Simulation summary

Calculations on hexagonal GeC [P-6m2, No. 187] with optB88-vdW (remark: doubtful: it includes the strain energy of another functional's geometry) yield a relative energy E<sub>rel</sub> (reference: R3m structure) of 1204 meV atom⁻¹.
With DFT-HSE06, we obtain for CoB [Pnma] a B<sub>0</sub> of 343 GPa.